First-principles data

With rigid-ion Morse (force field), we obtain for SrAl2O4 (space group C2) a bulk modulus K of 71 GPa.

Calculations on the (001) surface of RuAsSe (space group P21/c) (8.5 Å film) with revTPSS (remark: doubtful: it includes the strain energy of another functional's geometry) yield a surface energy γ of 0.96 J m⁻².

With TM, we obtain for hexagonal TaB2 a DOS within ~0.4 eV of EF of 0.313 states/eV per atom.

Calculations on a (101)-oriented surface of Ti3Sb (titanium antimonide) (space group I4/mcm, #140) (slab thickness = 7.0 Å) with DFT (LDA) yield a DOS within ~0.2 eV of EF of 1.258 states/eV per atom.

With DFT-HSE06, we obtain for CaScCu2Ge2 (calcium scandium copper germanide) (space group P-3m1, #164) a DOS within ~0.4 eV of EF of 0.287 states/eV per atom.

Calculations on a (001)-oriented surface of Au3Ga2Al intermetallic (space group Pmmn, #59) (slab thickness = 10.5 Å) with MACE-MPA-0 (machine-learned potential) yield a surface energy γ of 0.57 J m⁻².

With DFT-r2SCAN, we obtain for Cu2ZnIn2Se2S3 (space group Cm, #8) a cell volume per atom of 22.2 Å^3/atom.

Calculations on Ba2CoB2O6 (100) (space group C2/m, #12) (slab thickness = 12.5 Å) with DFT-r2SCAN (remark: not the ground state) yield a largest atomic spin magnetic moment of 2.658 Bohr magnetons.

With DFT-r2SCAN, we obtain for a Cu_{Zn} center (site 1 of 7) in ordered Mg0.125Zn0.875O (space group R3m, #160) (site fraction 1/21) a total spin magnetic moment of the cell of 1 Bohr magnetons and a largest atomic spin magnetic moment of 0.659 Bohr magnetons.

With DFT-PBEsol, we obtain for a V_{Zr}^× center in ZrInSn intermetallic (space group Cmcm, #63) (supercell of 36 atoms) a DOS within ~0.4 eV of EF of 0.475 states/eV per atom.

Calculations on the (11-20) surface of ZrTiAs2 (space group R3m) (5.5 Å film) with BLYP yield a DOS within ~0.2 eV of EF of 0.655 states/eV per atom.

Calculations on a Bi_{Ca}^× center (site 2 of 2) in Ca8BiSb5 (calcium bismuth antimonide) (space group I-4, #82) (relative to the pure elements, supercell of 28 atoms) with DFT-HSE06 (remark: doubtful: it includes the strain energy of another functional's geometry) yield an E_form of 1.74 eV.

Calculations on a V_{Rh}^× center (site 2 of 3) in La2YRh4Sb3 (lanthanum yttrium rhodium antimonide) (space group P-4m2, #115) (supercell of 30 atoms) with DFT-r2SCAN yield a DOS within ~0.4 eV of EF of 0.654 states/eV per atom.

With DFT (LDA), we obtain for Ti4ZnGeC2 (11-20) (space group P-6m2, #187) (slab thickness = 7.6 Å) (remark: doubtful: it includes the strain energy of another functional's geometry) a surface energy γ of 2.51 J m⁻².

Calculations on SrHgAs2O7 (space group P-1, #2) with r2SCAN0+SOC yield a calculated largest spacing between adjacent energy levels near the Fermi level of 4.224 eV and a calculated electronic gap between occupied and empty levels of 4.224 eV.

Calculations on Se substituting for Te in ZrInTe (space group P4/nmm) (1 in 8) with DFT (LDA) (remark: doubtful: it includes the strain energy of another functional's geometry) yield a substitutional energy of -0.44 eV.